Computed values

formula  symmetry  method  result
CdK2GeSe3S  P2  DFT-PBEsol  V/N 26.1 Å³ per atom
intermetallic TaNbRu3Co3  P-4m2  SevenNet-0 (machine-learned potential)  V/N 13.6 Å³ per atom
calcium aluminum fluoride (CaAlF5)  Immm  CAM-B3LYP  calculated band gap 12.59 eV
intermetallic MnIr3  Cmcm  DFT-HSE06  D(E) averaged from about 0.4 eV below to about 0.4 eV above EF 0.631 states/eV per atom; maximum local spin moment 3.815 μ_B